Calculated properties

Al1Ga35N36:C; HSE06 configuration-coordinate curves (equal parabolas), with PBE+U band edges corrected to HSE06; energy barrier for hole capture 0.228 eV
Al14Ga20In2N36:Hg; HSE06 configuration-coordinate curves (equal parabolas), with PBE+U band edges corrected to HSE06; energy barrier for hole capture 0.687 eV
Al8Ga25In3N36:Hg; VASP (PBE+U); energy barrier for hole capture 0.295 eV; radiative electron capture rate constant 0.275 10⁻¹³ cm³/s
Al22Ga14N36:As; HSE06 configuration-coordinate curves (equal parabolas), with PBE+U band edges corrected to HSE06; energy barrier for hole capture 0.201 eV
Hg in Al8Ga22In6N36; HSE06 configuration-coordinate curves (equal parabolas), with PBE+U band edges corrected to HSE06; energy barrier for hole capture 0.433 eV
Al8Ga28N36:Zn; VASP (HSE06 on PBE+U geometries); energy barrier for hole capture 0.0839 eV; log10 hole capture coefficient -5.32 cm³/s
Hg in Al6Ga30N36; HSE06 configuration-coordinate curves (equal parabolas), with PBE+U band edges corrected to HSE06; energy barrier for hole capture 0.752 eV
As in Al12Ga24N36; HSE06 configuration-coordinate curves (equal parabolas), with PBE+U band edges corrected to HSE06; energy barrier for hole capture 0.143 eV